DFT results

Pd2AgBi (Fm-3m) by r2SCAN => superconducting gap 0.13 meV, London penetration depth 42 nm, coherence length 860 nm, Sommerfeld coefficient with phonon enhancement 5.2 mJ/(K² mol of formula units), states of both spins at Fermi level 0.34 per eV per atom, plasma energy 5.9 eV
rhombohedral CaMg2Zn9 (R-3m, No. 166) by r2SCAN => superconducting gap 0.016 meV, London penetration depth 44 nm, coherence length 7400 nm, Sommerfeld coefficient with phonon enhancement 10 mJ/(K² mol of formula units), states of both spins at Fermi level 0.27 per eV per atom, plasma energy 5.2 eV
cubic Zr3Zn3C (Fd-3m, No. 227) by r2SCAN => superconducting gap 0.70 meV, gap spread 25 %, London penetration depth 140 nm, coherence length 27 nm, Sommerfeld coefficient with phonon enhancement 24 mJ/(K² mol of formula units), states of both spins at Fermi level 0.87 per eV per atom
B2 YCu by r2SCAN => superconducting gap 0.044 meV, London penetration depth 44 nm, coherence length 2200 nm, Sommerfeld coefficient with phonon enhancement 3.6 mJ/(K² mol of formula units), states of both spins at Fermi level 0.53 per eV per atom, plasma energy 5.4 eV
hexagonal Sc8Te (P-62m, No. 189) by r2SCAN => superconducting gap 0.027 meV, London penetration depth 97 nm, coherence length 1300 nm, Sommerfeld coefficient with phonon enhancement 30 mJ/(K² mol of formula units), states of both spins at Fermi level 1.03 per eV per atom, plasma energy 2.4 eV
CaZn2 (Imma) by r2SCAN => superconducting gap 0.020 meV, London penetration depth 50 nm, coherence length 4600 nm, Sommerfeld coefficient with phonon enhancement 4.4 mJ/(K² mol of formula units), states of both spins at Fermi level 0.45 per eV per atom, plasma energy 4.7 eV
hexagonal Ti5Si3C (P6_3/mcm, No. 193) by r2SCAN => superconducting gap 0.47 meV, gap spread 50 %, London penetration depth 79 nm, coherence length 87 nm, Sommerfeld coefficient with phonon enhancement 19 mJ/(K² mol of formula units), states of both spins at Fermi level 0.55 per eV per atom
hexagonal Ti4AuInN2 (P-6m2, No. 187) by PBEsol+SOC => superconducting gap 0.015 meV, London penetration depth 80 nm, coherence length 2800 nm, Sommerfeld coefficient with phonon enhancement 14 mJ/(K² mol of formula units), states of both spins at Fermi level 0.54 per eV per atom, plasma energy 2.8 eV